First-principles data

Within VASP (RPBE), −1% strained Pt/Pd/Rh(111) is found to have a d-band centre of -2.18 eV, a lowest exchange energy with the second layer of 0.05 eV, a height of OH above the scaling line of 0.22 eV, an overpotential of oxygen reduction of 0.397 V and an overpotential of hydrogen evolution of 0.08 V.